Computed values

C7H8N4S (space group P21), at 1 GPa | GLLB-SC | orientationally averaged effective hole mass (harmonic average) 3.245 m₀
As2S2Se (space group R-3m, #166) | HSE06+D3(BJ) (remark: doubtful) | orientationally averaged effective hole mass (harmonic average) 0.358 m₀